{"compound": "uncovered (111) face of platinum", "system": "Br atom (bonded to 3 Pt of the surface) of reacted HBr (split into Br (on Pt) and H (on Pt)), coverage = 0.94/nm2", "method": "r²SCAN on r²SCAN+rVV10 geometries", "remark": "other products may be lower", "initial-state Bader charge of Br (no core hole) [e]": -0.14, "final-state Bader charge of Br, including the core-hole charge [e]": 0.13, "Bader electron gain ΔN of the adsorbate in response to core ionization (overestimates the transferred charge)": 0.73}
{"compound": "amorphous oxide of Ga and Zn in the atomic ratio 1:5", "system": "Ga atom (neighbours O at 1.83, 1.84, 1.89 and 1.90 Å; nearest metal Zn at 2.78 Å; 2.92 Å from the defect) at an O vacancy (charge +2; the missing O was bonded to 1 Ga and 2 Zn; nearest metals Zn at 1.8 Å, Zn at 1.8 Å, Ga at 2.9 Å, Zn at 3.1 Å and Zn at 3.5 Å)", "method": "HSE06 ΔSCF on r²SCAN geometries", "remark": "not checked against measurements; a learned potential made the glass; without the cell's charged background, about 0.2 eV higher per unit of positive charge", "ΔEB(Ga 2p) with respect to the pristine-film Ga average [eV]": 0.61}